W3S4Se2, atomically thin sheet by PW91 (remark: doubtful) -> ionisation energy 5.27 eV
YNbCS (#160), under 6 GPa by GGA-PBE -> computed bandgap 0.00 eV
Na5Sr2As3 (I4/mmm) by GGA-PBE (remark: doubtful: the gap is so narrow that the bands may be inverted) -> mh* (harmonic average over directions) 0.751 m0
ordered Ge0.5Si0.5O2 (#4), shear strain of +2.25% between the [001] and [010] directions by GGA-PBE -> CBM effective mass 0.59 m0
zinc blende Si0.5Ge0.5 by LDA -> a 5.496 Å, density 4.030 g cm⁻³, average nearest-neighbour interatomic distance 2.380 Å, shortest Si–neighbor distance in the first coordination shell 2.380 Å, maximum first-shell Si–neighbour separation r_max 2.380 Å
hexagonal manganese antimonide by optB88-vdW -> density of states N(E) averaged over approximately EF ± 0.2 eV 0.731 states/eV per atom, mean Fermi speed 3.890 10⁵ m/s, spin polarization near the Fermi level -22.55 %, largest local magnetic moment (spin contribution) 3.117 μ_B; vs experimental value: ordered moment 3.3 μB (NiAs type, powder, for Mn, 293 K, magnetic form factor extrapolated to zero scattering vector, neutron diffraction)
ErAgSn (#216) by GGA-PBEsol -> E_f -0.54 eV atom⁻¹
MoGeSi (#107) by r²SCAN (remark: doubtful) -> density of states N(E) averaged over approximately EF ± 0.2 eV 0.083 states/eV per atom
HfTaSe4 (#10), -1.2% biaxial strain parallel to (100) by GGA-PBE -> computed bandgap 0.00 eV
ordered Sc0.25In0.75N (#221) by LDA -> computed bandgap 0.21 eV
cubic tin telluride by TPSS -> bulk modulus K 42 GPa; vs experimental value: bulk modulus 42 GPa (rock-salt)
InSbS3 (C2/m) by PBE+D3(BJ) -> E_f -0.43 eV atom⁻¹
Cd4SSeTe2 (Pm) by GGA-PBE (remark: doubtful) -> mh* (harmonic average over directions) 0.462 m0
CoPt3Si8 (R-3m) by GGA-PBE -> computed bandgap 0.00 eV
NbTa2 (#164) by MACE-MPA-0 (machine-learned potential) -> E_f 0.27 eV atom⁻¹
AgCuNiSn (R3m), at 10 GPa by MACE-MPA-0 (machine-learned potential) -> average volume per atom 14.5 Å3/atom